Simulation summary

Calculations on Zn3AsBr3 (Pm) with r2SCAN meta-GGA (remark: without LO-TO splitting) yield a highest zone-center phonon of 298 cm⁻¹.
With DFT (PBEsol), we obtain for Ta5V (P4/mmm) (+3% [110] uniaxial strain, lateral dimensions fixed) a density of states within about 0.2 eV of the Fermi level of 1.477 states/eV per atom, an energy relative to the unstrained cell of 13.22 meV/atom and a uniaxial stress, positive in tension of 7.829 GPa.
With DFT (PBEsol), we obtain for scandium aluminate (P21/m) an electron effective mass of 2.23 electron masses.
Calculations on Mo2NbTa (P4/mmm) with SevenNet-l3i5 (machine-learned potential) yield a shear modulus (Hill average) of 48.36 GPa, a Young's modulus (Hill average) of 135.4 GPa, an elastic constant C11 of 291.9 GPa, an elastic constant C12 of 194.2 GPa, an elastic constant C13 of 193.3 GPa and an elastic constant C33 of 290.5 GPa.
Calculations on Al2InPt9 (P-3m1) with DFT (PBEsol) yield an elastic constant C33 of 396.8 GPa, an elastic constant C44 of 81.10 GPa, a Poisson's ratio (Hill average) of 0.334, a longitudinal speed of sound in a polycrystal of 4.545 km/s, a transverse speed of sound in a polycrystal of 2.268 km/s and an elastic Debye temperature of 307.0 K.
Calculations on Ge2IrLaSn (I4mm) with r2SCAN meta-GGA yield a formation energy of -0.68 eV per atom.
With DFT (PBEsol), we obtain for AuBi2O6Ru (R3) (remark: without LO-TO splitting) a highest zone-center phonon of 568 cm⁻¹.
Calculations on chalcopyrite BeGeN2 with DFT (PBEsol) yield a formation energy of -0.74 eV per atom.
With HSE06 hybrid DFT, we obtain for HfScTa2Ga2 (Imma) a calculated band gap of 0.00 eV.
With DFT (PBEsol), we obtain for AuCaCuLa (Amm2) a bulk modulus of 56 GPa.
With DFT (PBEsol), we obtain for D022 Pd3Ta (+3.6% [100] uniaxial strain, lateral dimensions fixed) (remark: without LO-TO splitting) a highest zone-center phonon of 198 cm⁻¹.
Calculations on Co2Pd5Pt (I4/mmm) with EAM (force field) yield a shear modulus (Hill average) of 68.22 GPa, a Young's modulus (Hill average) of 184.9 GPa, a highest zone-centre vibration of the computed cell of 247.7 cm⁻¹, a Poisson's ratio (Hill average) of 0.355, a longitudinal speed of sound in a polycrystal of 4.899 km/s and a transverse speed of sound in a polycrystal of 2.321 km/s.
Calculations on Co2GaSc3 (P4/mmm) (-3.6% [001] uniaxial strain, lateral dimensions fixed) with r2SCAN meta-GGA yield a density of states within about 0.2 eV of the Fermi level of 0.413 states/eV per atom, a spin polarisation near the Fermi level of 38.29 %, a largest spin moment on one atom of 1.272 μB and a uniaxial stress, positive in tension of -5.068 GPa.
Calculations on Ca2Cd3O6Zn (C2) with DFT (PBEsol) yield a lowest optical phonon at the zone centre (negative if imaginary) of 61.81 cm⁻¹.
With HSE06 hybrid DFT, we obtain for Cs3Cd2Cl7 (I4/mmm) a volume of 32.4 Å³ per atom.
Calculations on ZnHg3S4 (Amm2) with r2SCAN meta-GGA yield a highest zone-centre vibration of the computed cell of 311.3 cm⁻¹ and an energy of mixing from ZnS and HgS in the P42/mnm structure of 21.35 meV/atom.
Calculations on gamma-Ge3N4 (Fd-3m) (-1% uniaxial strain along [001]) with PET-OMAD-S (machine-learned potential) yield a lowest optical phonon at the zone centre (negative if imaginary) of 143.2 cm⁻¹.
Calculations on Ba2CdNi (R3m) with DFT (PBEsol) yield an elastic Debye temperature of 91.17 K.
With MACE-MPA-0 (machine-learned potential), we obtain for GaNY3 (Pm-3m) (uniaxially strained by +0.8% along [001]) a volume of 21.6 Å³ per atom.
With HSE06 hybrid DFT, we obtain for F6SrV (R-3m) ((11-20)-plane biaxial strain: -1%) a lattice constant a of 7.179 Å, a lattice constant c of 6.853 Å, a density of 4.060 g/cm³, a mean distance to the nearest neighbour of 1.931 Å, a shortest distance from F to its first shell of neighbours of 1.825 Å and a longest distance from F to its first shell of neighbours of 1.847 Å.
With MACE-MPA-0 (machine-learned potential), we obtain for Cs2KRbCa4Sb4 (I4mm) (-1.5% uniaxial strain along [100]) an energy relative to the unstrained cell of 0.948 meV/atom and a uniaxial stress, positive in tension of -0.497 GPa.
Calculations on GeIn2S5Sn (R3m) with optB88-vdW yield a density of states within about 0.2 eV of the Fermi level of 0.220 states/eV per atom.
Calculations on H2SSn (Cm) with r2SCAN+rVV10 (remark: doubtful: it relaxed to a cell whose proportions differ from the given one's by over 8%) yield a lowest optical phonon at the zone centre (negative if imaginary) of 66.45 cm⁻¹.
Calculations on Au2CsF8Rb (Imm2) with DFT (PBEsol) yield a lattice constant a of 5.434 Å, a lattice constant b of 6.604 Å, a lattice constant c of 12.25 Å, a density of 5.772 g/cm³ and a mean distance to the nearest neighbour of 2.085 Å.